First-principles data

With r²SCAN, we obtain for the (110) facet of Pb2CdSSe2 in I4mm, tetragonal (d_slab = 11.9 Å) a VBM depth below vacuum of 4.63 eV.